{"formula": "cluster of 5 W atoms on TiN(111) where the next N layer is replaced in full by O", "case": "unreacted on the surface", "xc": "PBEsol", "remark": "the same calculation in r2SCAN+rVV10 missed its lab check; the program warned about an electronic state; an idealized termination", "energy of the heaped or upright form less the flat-lying form [eV]": -1.31}
{"formula": "CHCHCHCHCCC* + O* → CCHCHCHCCC* + OH* step on the (110) surface of Mo", "xc": "harmonic transition-state theory on rev-vdW-DF2", "remark": "this method missed its lab check on barriers", "log10 of the forward rate constant in s⁻¹ at 200 °C, per site at unit coverages": -0.7, "log10 of the forward rate constant in s⁻¹ at 300 °C, per site at unit coverages": 1.7, "log10 of the forward rate constant in s⁻¹ at 400 °C, per site at unit coverages": 3.4, "log10 of the site-normalized backward rate constant in s⁻¹ at unit coverages, 300 °C": 7.5}
{"formula": "pre-reaction complex in the gas-phase reaction of Al(CH3)3 with Si(OH)2(OSiH3)2 to give Al(OSi(OH)(OSiH3)2)(CH3)2 and CH4", "case": "singlet; second reactant: a molecular model of a geminal silanol; surface modeled: silica", "xc": "ωB97X-D3(BJ)", "distance between the H and C atoms that become bonded in the reaction [Å]": 2.80, "Mayer bond order of the H–C bond formed in the reaction": 0.00}
{"formula": "4H-silicon carbide", "sg": "P6_3mc", "case": "N_i, 4H polytype, charge 0, spin 1/2, about Cs symmetry, nucleus: Si with 4 C at 1.87 to 1.89 Å, 3.09 Å from the atom with the most spin", "xc": "HSE06", "remark": "the isotropic part lacks core polarization", "²⁹Si HFC A_xx (principal value of smallest magnitude) [MHz]": -7.77, "²⁹Si principal hyperfine coupling constant (intermediate in magnitude) [MHz]": -7.98, "largest-magnitude principal value of the ²⁹Si hyperfine tensor [MHz]": -9.95}
{"formula": "m-HfO2(-111), clean surface", "case": "reaction Hf(hfac)3* + Hhfac(g) → Hf(hfac)4* + H* (on O) at a top Hf atom (originally bonded to 6 O), surface area of 1.31 nm² per cell", "xc": "HSE06-D3(BJ)//r²SCAN+rVV10", "remark": "not checked against measurements; a state may be metastable; crowded by its periodic images", "reaction energy of ligand uptake [eV]": -0.82}
{"formula": "amorphous SiO2 with 4.1 OH/nm²", "case": "reaction O-H* + MoO2Cl2 → O-MoO2Cl* + HCl at a full inhibitor layer of methanesulfonic acid (bound by MeSO3H + OH* → CH3SO3* + H2O; 3.4 per nm²), A = 1.45 nm² per cell", "xc": "r²SCAN+rVV10", "remark": "one patch of a glass that a learned potential made; the slab has a lower form", "Bader charge of the reacting O atom at the transition state [e]": -1.43, "Bader charge of the reacting H atom at the transition state [e]": 0.49, "Bader charge of the reacting Mo atom at the transition state [e]": 2.53, "Bader charge of the reacting Cl atom at the transition state [e]": -0.47}
{"formula": "rutile-phase TiO2 doped substitutionally with 1 Al in place of Ti and interstitially with 1 H per 8 formula units", "case": "lowest-energy configuration found, (101) film epitaxially strained to SnO2, space group P1, ideal rutile axes, single domain at 0 K and constant strain", "xc": "r²SCAN+rVV10 with PBEsol's Born charges and ε∞", "remark": "this method missed its lab check; for one orientation of the dopants; the cell is polar, so this may be a frozen ferroelectric's response; undoped rutile TiO2 comes out much too soft", "Tr(ε_static)/3": 82.3, "through-thickness static relative permittivity": 72.1, "static κ along the a axis": 58.0, "static κ along the b axis": 66.6, "static dielectric constant along c": 122}
{"formula": "reaction CO* → C* + O* on Rh(111) precovered with 4.0 CHC per nm²", "case": "in-plane cell area 1.01 nm²", "xc": "harmonic transition-state theory on optB88-vdW//rev-vdW-DF2", "remark": "the same calculation in rev-vdW-DF2 missed its lab check on clean surfaces' barriers; the surface itself rearranges; the barrier may be too high, as the path starts above the reactants' lowest state; the layer rearranges into a higher form than its reference, and a lower one may exist", "base-10 logarithm of the forward reaction rate constant in s⁻¹ at 200 °C": -25.3, "base-10 logarithm of the forward reaction rate constant in s⁻¹ at 300 °C": -18.7, "base-10 logarithm of the forward reaction rate constant in s⁻¹ at 400 °C": -14.1}
{"formula": "reaction NH* + O* → OH* + N* on Co/Si-terminated CoSi(100)", "xc": "harmonic transition-state theory on optB88-vdW//rev-vdW-DF2", "remark": "the same calculation in rev-vdW-DF2 missed its lab check on barriers", "log10 of the forward rate constant in s⁻¹ at 200 °C, per site at unit coverages": 2.6, "log10 of the forward rate constant in s⁻¹ at 300 °C, per site at unit coverages": 4.4, "log10 of the forward rate constant in s⁻¹ at 400 °C, per site at unit coverages": 5.7, "log10 of the site-normalized backward rate constant in s⁻¹ at unit coverages, 300 °C": 8.5}
{"formula": "gaseous BMeI⁺", "case": "singlet, cation of: iodo(methyl)boron", "xc": "ωB97X-D3(BJ)", "Hirshfeld atomic charge of B [e]": 0.36, "Hirshfeld charge on the CH₃ ligand [e]": 0.22, "Hirshfeld atomic charge of I [e]": 0.42}
{"formula": "second intermediate in the aqueous cleavage of the Si-N bond of Si(NH2)3-N(SiH3)2 (a cluster model of silicon nitride) by HF2⁻ with NH4⁺", "case": "3 further explicit waters, etchant at 1 mol/L, its parts already together, associative path; at this point: adduct", "xc": "B3LYP-D4/C-PCM", "Si–N(leaving group) distance [Å]": 1.742, "silicon–fluorine distance in the new bond [Å]": 1.707, "angle between the newly formed bond and the leaving-group bond [°]": 93}
{"formula": "gas-phase dissociation Si(CH2SiMe3)Cl3 → SiCl3 + CH2SiMe3", "xc": "PBE0-D3(BJ)//ωB97X-D3(BJ)", "remark": "not checked against measurements", "BDE at 0 K [eV]": 3.93}
{"formula": "a Si dangling bond (backed by one Ge, one O and one Si) near the interface of HfO2/SiO2 on Si0.75Ge0.25(001) strained to Si", "case": "0.6 Å into the Si0.75Ge0.25 from interface 1, the upper (001) face of Si0.75Ge0.25 against SiO2, total charge 0, reaction: Si-H + HF → Si-F + H2", "xc": "HSE06", "remark": "one path at one site in one model; not checked against measurements", "E(initial) w.r.t. isolated passivated site (q = 0) + gas-phase HF [eV]": 0.67, "energy of the final state with respect to the neutral passivated site alone and a free HF molecule [eV]": -0.88, "asymptotic reaction energy (separated reactants to separated products) [eV]": -1.03}
{"formula": "elementary step SiH2I2* → SiH2I* + I* on the Si-terminated (011) surface of IrSi (axes b < a < c)", "xc": "RPBE//rev-vdW-DF2", "remark": "it probably has a faster way to split; the saddle is mainly another motion than the bond's breaking; further bonds break past the saddle; the reactant is unbound in this method, so this means little", "E_TS − E_IS, with the adsorbed reactant as initial state [eV]": 0.12}
{"formula": "gas-phase reaction WCl5 + SiH(OSiH3)3 → WHCl4 + SiCl(OSiH3)3", "case": "second reactant: a molecular model of a hydride; surface modeled: silica", "xc": "PW6B95-D3(BJ)//ωB97X-D3(BJ)", "remark": "not checked against measurements; strong spin-orbit coupling is left out", "enthalpy change of the reaction at 298 K [kJ mol⁻¹]": -13.0}
{"formula": "Ge(100)-(2×1) with two H atoms per dimer, one at each end", "case": "Hf atom (in C9H24HfN3; bonded to 3 N, and to Ge of the surface) of the adsorbed product of the step Ge-H* + Hf(NEtMe)4 → Ge-Hf(NEtMe)3* + HNEtMe, at a coverage of 0.78/nm²", "xc": "r²SCAN on r²SCAN+rVV10 geometries", "remark": "the product may have lower forms", "ground-state QTAIM charge of Hf [e]": 2.15, "Bader atomic charge q(Hf) in the core-hole final state, hole charge counted [e]": 2.00, "adsorbate Bader electron gain in the core-hole state (overstates charge transfer)": 0.43}
{"formula": "c-CCH2CH2CHCCH2CH2CH/Ir(111)", "xc": "optB88-vdW//rev-vdW-DF2", "remark": "the same calculation in rev-vdW-DF2 missed its lab check", "formation energy with CH4(g) and H2(g) as reference states [eV]": 6.39}
{"formula": "H_O in a-InZnO (In:Zn = 1:1)", "case": "averaged over sites", "xc": "HSE06", "remark": "a learned potential made the glass; not checked against measurements; in r2SCAN it would probably ionise first at some sites", "lowest activation energy for one-step transfer of H from metal to oxygen forming OH, charge +1 [eV]": 1.24}
{"formula": "antipolar orthorhombic (Pbca) ZrO2 with In on 3.12% of the cation sites and Ta on 3.12% of the cation sites", "case": "stress-free, one quasi-random Zr30InTaO64 cell", "xc": "r²SCAN+rVV10", "effective coordination number of In": 6.8, "average bond distance of In to its bonded neighbors [Å]": 2.209, "effective coordination number of Zr": 6.8, "average bond distance of Zr to its bonded neighbors [Å]": 2.149, "effective coordination number of Ta": 6.7, "average bond distance of Ta to its bonded neighbors [Å]": 2.051}
{"formula": "wurtzite CoO(0001) with 5.7 bridging OH per nm² (a model of native cobalt oxide)", "case": "bis(ethylcyclopentadienyl)ruthenium adsorbed on a full inhibitor layer of acetic acid (bound by AcOH + OH* → C2H3O2* + H2O; 5.7 per nm²), less one molecule per cell,, A = 1.40 nm² per cell", "xc": "transition-state theory on rev-vdW-DF2//r²SCAN+rVV10", "remark": "not checked against measurements; this method nearly closes the oxide's gap; with estimated vibrations", "log10 of the rate coefficient for molecular desorption in s⁻¹ at 150 °C": 11.8}
{"formula": "W(110)/a-Al2O3/W(110) MIM structure with 6.2 added oxygen atoms per nm²", "case": "Al atom (bonded to 4 O at 1.69 to 1.81 Å; 5.4 Å into the amorphous Al2O3 from the electrode's outer plane) in a stack", "xc": "PBEsol ΔSCF on r²SCAN geometries", "remark": "atoms' shifts narrowly missed their lab check; one small model of the interface; the stack has a lower, rebuilt form; the oxide's binding energies are probably too high", "Al 2p BE (vs. E_F, calibrated to one measured line) [eV]": 74.95}
{"formula": "glassy Ga2O3", "case": "Ga atom (neighbours O at 1.87, 1.88, 1.92, 1.94 and 2.22 Å; nearest metal Ga at 2.81 Å; 2.31 Å from the defect) at an O vacancy (charge +2; the missing O was bonded to 3 Ga; nearest metals Ga at 2.2 Å, Ga at 2.3 Å, Ga at 2.7 Å, Ga at 3.3 Å and Ga at 3.8 Å)", "xc": "LAK on r²SCAN geometries", "remark": "such values missed their lab check; a learned potential made the glass", "⁷¹Ga quadrupole coupling C_Q (eQV_zz/h) [MHz]": 27.1, "asymmetry η_Q of the quadrupole coupling tensor": 0.36}
{"formula": "glassy InGaZnO4", "case": "In atom (bonded to 6 O; 3.43 Å from the defect) at interstitial H (charge -1; as H on metal; nearest metals Ga at 1.8 Å, In at 2.0 Å, Zn at 2.3 Å, Ga at 2.9 Å and In at 3.2 Å)", "xc": "LAK on r²SCAN geometries", "remark": "such values missed their lab check, which had only other elements; a learned potential made the glass; usually not the lowest form at this charge; includes a lasting rearrangement of the glass", "C_Q (e²qQ/h) of ¹¹⁵In [MHz]": 118}
{"formula": "bare Ru(0001)", "case": "ethanethiol adsorbed, 1.01 nm² cell, gas at 10 Pa", "xc": "transition-state theory on rev-vdW-DF2//r²SCAN+rVV10", "remark": "this method missed its lab check on desorption", "log10 of the equilibrium site occupancy (fraction of sites) by the intact molecule at 250 °C, neglecting reactions": 0.0}
{"formula": "single Ag adatom on monolayer WSe2", "case": "unreacted on the surface", "xc": "r²SCAN+rVV10", "remark": "this method missed its lab check", "energy released on adsorbing a free atom from vacuum (positive if exothermic) [eV]": 0.71}
{"formula": "monoclinic hafnia", "sg": "P2_1/c", "case": "Ag_Hf, N↑ − N↓ equivalent to 0 μB at q = +1 and 1 μB at q = 0", "xc": "HISS + one-dimensional multiphonon theory with HSE06 coupling", "remark": "one charge is never the lowest (negative U); the carrier changes its orbital on the way; one vibration describes it poorly; the host also self-traps holes; such values missed their lab check badly, and real capture can be far faster", "direct multiphonon hole capture cross-section at 300 K, charge state 0 [cm²]": 4.9e-22}
{"formula": "wurtzite ZnO (10-10) slab model (space group P63mc, 6 cation layers, no substrate)", "case": "double-sided adsorption, 2 HF per side per (2×1) cell of 34 Å²", "xc": "LDA on r²SCAN+rVV10 geometries", "remark": "not checked against measurements; sensitive to the arrangement of H", "abs. face-to-face vacuum-level offset [eV]": 0.01}
{"formula": "2H-molybdenum disulphide", "case": "P_i", "xc": "HSE06", "remark": "a lower state may be missing; this method missed its lab check on levels", "emission FWHM at 300 K for electron capture in charge state 0 [eV]": 0.18}
{"formula": "isolated neutral P–Hg atom pair", "case": "lowest electronic state found, relative to the separated-atom limit", "xc": "scalar-relativistic r²SCAN", "remark": "not checked against measurements", "pair interaction energy at an interatomic distance of 1.2 Å [eV]": 56.27, "pair interaction energy at an interatomic distance of 1.3 Å [eV]": 36.60, "pair interaction energy at an interatomic distance of 1.4 Å [eV]": 23.81, "pair interaction energy at an interatomic distance of 1.5 Å [eV]": 15.38, "pair interaction energy at an interatomic distance of 1.6 Å [eV]": 9.788, "pair interaction energy at an interatomic distance of 1.8 Å [eV]": 3.723}
{"formula": "PdBi", "sg": "P6_3/mmc", "case": "after r2SCAN structural relaxation", "xc": "HSE06", "mean Fermi velocity v_F [×10⁵ m/s]": 12.1}
{"formula": "self-trapped holes (a peroxide at charge +2) in amorphous In-Ga-Zn oxide (In:Ga:Zn = 10:1:1)", "case": "on atoms within a few Å of an O site at the top of the valence band, originally bonded to Zn at 1.91 Å, In at 2.09 Å, In at 2.11 Å", "xc": "HSE06 (relaxed in HSE06)", "remark": "a learned potential made the glass; not checked against measurements, and a related check on crystals missed; one site in one model; a lower form of another sort isn't counted", "effective correlation energy U_eff [eV]": -0.76}
{"formula": "N2 adsorbed on CoSi2(110) exposing both Co and Si atoms", "xc": "rev-vdW-DF2", "change in zero-point energy upon adsorption [eV]": 0.06, "adsorbate net charge from Bader charge analysis [e]": -0.22, "ΔWF on adsorption, 1.21 nm² per adsorbate [eV]": 0.08, "highest harmonic wavenumber of the adsorbate [cm-1]": 2165}